Calculated properties

According to HSE06 (partly with r²SCAN force constants) + T-matrix and Boltzmann transport, interstitial F in zinc blende SiC (N_defect = 1e20 cm^-3, charge state -1, free-carrier scattering omitted) (remark: the same calculation in r2SCAN missed its lab check on dopants that give free carriers; the defect's scattering is probably a little low; may not be converged in the phonon mesh) has a lattice thermal conductivity reduction at room temperature of 39 % and a Δ(1/κ) at room temperature of 1.2 m K/kW.